Simulation summary

| crystal | space group | case | theory | remark | result |
|---|---|---|---|---|---|
| CsAsSTe | R3m | - | DFT (PBEsol) | - | lowest zone-center optical phonon frequency (negative if imaginary) 34.19 cm-1; average ε_∞ 12.61; directionally averaged long-wavelength refractive index 3.551 |
| ordered NiGe₀.₅Si₀.₅ | Pmn2₁, No. 31 | - | PET-OMat-S (machine-learned potential) | - | ΔH_f -0.38 eV/atom |
| CdMg₂S₂Se | Cmc2₁, No. 36 | - | AM05 | - | theoretical band gap 2.38 eV |
| ZnNiH3 | Pm-3m | - | DFT-LDA | - | density of states within about 0.2 eV of the Fermi energy 0.289 states/eV per atom |
| TiAg₂BeSe₄ | I4̄2m, No. 121 | - | SevenNet-l3i5 (machine-learned potential) | without LO-TO splitting | highest optical phonon frequency at Γ 439 cm-1 |
| Ni₈CrV | P4/m, No. 83 | - | DFT (PBEsol) | without LO-TO splitting | highest optical phonon frequency at Γ 285 cm-1 |
| WSe₃ | Im3̄, No. 204 | (001)-plane biaxial strain: -3%, cell clamped out of plane | DFT (PBEsol) | - | lowest zone-center optical phonon frequency (negative if imaginary) 92.78 cm-1 |
| AlGeTe2 | R-3m | - | vdW-DF | - | cell volume per atom 28.7 Å³/atom |
| Ag₂PdY₃ | P4/mmm, No. 123 | at the lattice parameters of Y₃PdZn₂ | PET-OMat-S (machine-learned potential) | - | lowest zone-center optical phonon frequency (negative if imaginary) 58.10 cm-1 |
| InIrOsTi | F4̄3m, No. 216 | - | DFT (r2SCAN) | - | bulk modulus B_0 238 GPa |
| Hf₂S | P6₃/mmc, No. 194 | ε_[112̄0] = +2.4%, uniaxial | SCAN | - | density of states within about 0.2 eV of the Fermi energy 0.410 states/eV per atom |
| WMo3C4 | P-6m2 | - | BEEF-vdW | - | ΔH_f -0.17 eV/atom |
| ordered PbS₀.₇₅Se₀.₂₅ | P4/mmm, No. 123 | - | SCAN+rVV10 | - | cell volume per atom 26.9 Å³/atom |
| chalcopyrite SnZnAs₂ | - | - | optPBE-vdW | - | lowest zone-center optical phonon frequency (negative if imaginary) 59.15 cm-1 |
| CuAu₂ | Immm, No. 71 | at the lattice parameters of Au₂Ag | DFT (r2SCAN) | - | lowest zone-center optical phonon frequency (negative if imaginary) 45.78 cm-1 |
| Ca3Ag2 | Immm | - | DFT (r2SCAN) | - | ΔH_f -0.22 eV/atom |